First-principles data

1. monoclinic Zn3Se2Te (Cc): GGA-PBEsol transverse sound velocity v_t of the polycrystalline aggregate 2.212 km s⁻¹, elastic Debye temperature θ_D 254.7 K
2. FePd8CuNi (Cm): EAM (force field) transverse sound velocity v_t of the polycrystalline aggregate 2.156 km s⁻¹, elastic Debye temperature θ_D 300.5 K
3. Al3InGa2Te6 (Cm): PET-OMat-S (machine-learned potential) transverse sound velocity v_t of the polycrystalline aggregate 1.685 km s⁻¹, elastic Debye temperature θ_D 184.6 K
4. Sc4CBiPb (Cmcm): PET-OMat-S (machine-learned potential) transverse sound velocity v_t of the polycrystalline aggregate 2.456 km s⁻¹, elastic Debye temperature θ_D 290.0 K
5. rhombohedral W3Ta5 (R32): PET-MAD-S 1.6 (machine-learned potential) transverse sound velocity v_t of the polycrystalline aggregate 2.227 km s⁻¹, elastic Debye temperature θ_D 285.4 K
6. monoclinic Pt2Co2Pd4Fe (C2/m): EAM (force field) transverse sound velocity v_t of the polycrystalline aggregate 2.225 km s⁻¹, elastic Debye temperature θ_D 312.2 K
7. Ba2Sr4Te5S (P-1): MACE-MPA-0 (machine-learned potential) transverse sound velocity v_t of the polycrystalline aggregate 2.142 km s⁻¹, elastic Debye temperature θ_D 209.7 K
8. tetragonal NiCoMo2Ti4 (I4/mmm): SevenNet-l3i5 (machine-learned potential) transverse sound velocity v_t of the polycrystalline aggregate 2.708 km s⁻¹, elastic Debye temperature θ_D 372.5 K
9. monoclinic Bi3Fe2SbF16 (Cm): PET-OMat-S (machine-learned potential) transverse sound velocity v_t of the polycrystalline aggregate 1.967 km s⁻¹, elastic Debye temperature θ_D 263.0 K
10. orthorhombic Sn2Zr5HfGe (Amm2): SevenNet-0 (machine-learned potential) transverse sound velocity v_t of the polycrystalline aggregate 1.591 km s⁻¹, elastic Debye temperature θ_D 190.7 K
11. Zn2Cd2SSeTe2 (Amm2): Stillinger-Weber (force field) transverse sound velocity v_t of the polycrystalline aggregate 2.218 km s⁻¹, elastic Debye temperature θ_D 245.4 K
12. tetragonal CuZn11Ca2Ge4 (I4/mmm): PET-OMat-S (machine-learned potential) transverse sound velocity v_t of the polycrystalline aggregate 2.100 km s⁻¹, elastic Debye temperature θ_D 270.4 K
13. orthorhombic V2NbTaLi4S8 (Imm2): MACE-MPA-0 (machine-learned potential) transverse sound velocity v_t of the polycrystalline aggregate 3.094 km s⁻¹, elastic Debye temperature θ_D 407.8 K
14. monoclinic Ba5SeS3Te (Cm): PET-OMAD-S (machine-learned potential) transverse sound velocity v_t of the polycrystalline aggregate 2.130 km s⁻¹, elastic Debye temperature θ_D 216.6 K
15. trigonal Fe3Co2Mn (P-3m1): PET-OMat-S (machine-learned potential) transverse sound velocity v_t of the polycrystalline aggregate 3.289 km s⁻¹, elastic Debye temperature θ_D 488.9 K
16. monoclinic Pb2AgZnBa2 (C2/m): SevenNet-l3i5 (machine-learned potential) transverse sound velocity v_t of the polycrystalline aggregate 1.372 km s⁻¹, elastic Debye temperature θ_D 140.6 K